At the ωB97X-D3(BJ) level, the reactant complex of the gas-phase reaction Ru(cymene) + C6H5OH → RuH(OC6H5)(cymene) (triplet; second reactant: a molecular model of a phenolic hydroxyl; surface modeled: an oxidised carbon mask, or a resist; cymene: p-cymene) shows a Ru-C distance (shortest additional bond between the two reactants) of 2.15 Å, a Ru-C Mayer bond order (shortest additional bond between the two reactants) of 0.44, a Ru-C distance (longest additional bond between the two reactants) of 2.26 Å, a Ru-C Mayer bond order (longest additional bond between the two reactants) of 0.52, a net charge of the first reactant fragment from Hirshfeld population analysis of 0.17 e and a fragment spin population of reactant 1 of 1.28. At the ωB97X-D3(BJ) level, the gas-phase protolysis Ru(MeCp)2 + HCOOH → Ru(HCOO)(MeCp) + MeCpH (MeCpH: 1-methylcyclopentadiene) shows a length of the reacting Ru–C bond in the first reactant of 2.16 angstrom, a Mayer bond index for the Ru-C bond that reacts in the first reactant of 2.42, a q_Hirshfeld(Ru) in the first reactant of 0.30 e, a H–O bond length (reacting bond, second reactant) of 0.97 angstrom and a Mayer bond order of the reacting H-O bond in the second reactant of 0.95.